SCAN gives In2GaAlSe6 (No. 146) (remark: doubtful) a density of states within about 0.2 eV of the Fermi level of 0.012 states/eV per atom.